DFT results

O interstitial near the amorphous Al2O3/amorphous InGaZn4O7 interface, depth 6.4 Å in amorphous InGaZn4O7 measured from interface 2, 3 In bonds in the 0 charge state, 3 In bonds in the -2 charge state, EF at VBM(a-InGaZn4O7), chemical potential from isolated O2
functional: HISS
remark: one site in one model; the defect moves or rebonds away from this site; not checked against measurements
formation energy of the defect with charge q = 0: 0.63 eV

Mg on Hf's site near the interface of monoclinic HfO2(001) on amorphous SiO2, 1.2 Å into the monoclinic HfO2 from interface 2, at a site bonded to 7 O, Fermi level at the VBM of monoclinic HfO2, against hcp Mg and hcp Hf
functional: HSE06
remark: one site in one model; a hybrid's energy for a metal is a doubtful reference; not checked against measurements
formation energy of the defect with charge q = +2: 4.55 eV
formation energy of the defect with charge q = +1: 6.16 eV
formation energy of the defect with charge q = 0: 7.28 eV
formation energy of the defect with charge q = -1: 9.02 eV
formation energy of the defect with charge q = -2: 10.78 eV

CH2CCHC adsorbed on Al/Cu-terminated θ-CuAl2(101)
functional: optB88-vdW//rev-vdW-DF2
remark: the same calculation in rev-vdW-DF2 missed its lab check
formation energy relative to CH4(g) and H2(g): 5.44 eV

CH3O on Mo(110) with 4.5 preadsorbed N(CH3)2 per nm², surface cell area 1.12 nm²
functional: rev-vdW-DF2
remark: this method missed its lab check on clean surfaces; the layer rearranges into a higher form than its reference, and a lower one may exist
ΔEf (vs. CH4(g), H2O(g), H2(g)): -0.08 eV
change in adsorption energy relative to the clean surface (positive = weaker binding): 0.46 eV

SiH2Cl adsorbed on Si-terminated MnP-structured RhSi(011) (b < a < c) precovered with 8.8 Cl nm⁻², surface cell area 1.58 nm²
functional: RPBE//rev-vdW-DF2
remark: the same calculation in rev-vdW-DF2 missed its lab check on clean surfaces; the layer rearranges into a higher form than its reference, and a lower one may exist; an adsorbed state may be short-lived
ΔEf (vs. SiH4(g), HCl(g), H2(g)): 0.12 eV
change in adsorption energy relative to the clean surface (positive = weaker binding): 1.47 eV

NH2NH adsorbed on F-precovered Ir(211) with 12.8 F atoms per nm², surface cell area 1.09 nm²
functional: r2SCAN+rVV10//rev-vdW-DF2
remark: the same calculation in rev-vdW-DF2 missed its lab check on clean surfaces
formation energy relative to NH3(g) and H2(g): -0.08 eV
change in adsorption energy relative to the clean surface (positive = weaker binding): -0.07 eV

O vacancy near the interface of HfO2/SiO2 on the (110) surface of Si, 1.9 Å into the amorphous SiO2 from interface 1, the upper (110) face of Si against SiO2, at a site bonded to 2 Si, Fermi level at the VBM of Si, against O2 molecules
functional: HSE06
remark: one site in one model; a nearby site is lower; a lower state of another sort isn't counted; not checked against measurements
formation energy of the defect with charge q = +1: 5.69 eV

CHOH adsorbed on Rh(211) precovered with 1.7 (MeCp) per nm², 1.78 nm² cell
functional: rev-vdW-DF2
remark: this method missed its lab check on clean surfaces; the layer has a lower arrangement that the search missed
ΔEf (vs. CH4(g), H2O(g), H2(g)): 0.65 eV